Simulation summary

compound; symmetry; case; theory; remark; result
L12 TaCo3; Pm-3m; Ga atom occupying a Co lattice site (Ga(Co)), sublattice concentration 1/24; HSE06; -; substitution energy -0.66 eV
MgCdHg3O5 (magnesium cadmium mercury oxide); Cm; -; PBEsol; doubtful: the cell and its end members may not have kept one structure; energy of mixing from MgCd4O5 and MgHg4O5 in the I4/m structure 4.472 meV/atom
CsKNa2Te2 (cesium potassium sodium telluride); C2/m; Hg atom occupying a Na lattice site (Hg(Na)), sublattice concentration 1/8; SevenNet-l3i5 (machine-learned potential); -; substitution energy 1.27 eV
Mn-Fe-Ni compound MnFe2Ni; P-6m2; (11-20) face, 7.3 Å slab; PBEsol; doubtful; net magnetic moment 0.98 μB/atom
MgRh6SiAs3; P-6m2; neutral antisite Si on the As sublattice (Si(As)), 33-site supercell; HSE06; -; density of states within about 0.4 eV of the Fermi level 0.304 states/eV per atom
Ta-Pt compound TaPt; P4/nmm; Ni atom occupying a Pt lattice site (Ni(Pt)), sublattice concentration 1/16; PBEsol; -; substitution energy 0.78 eV
Cd2SnGeP2As2; C2; -; MACE-MPA-0 (machine-learned potential); -; bulk modulus 58 GPa
Co-Cu-Al compound CoCuAl4; P3m1; Si atom occupying an Al lattice site (Si(Al)) (next to 9 Al and 3 Cu), sublattice concentration 1/16; optB88-vdW; -; "density of states within about 0.4 eV of the Fermi level 0.502 states/eV per atom; spin polarisation near the Fermi level -12.90 %; net spin moment of the cell 2.228 μB; largest spin moment on one atom 0.585 μB"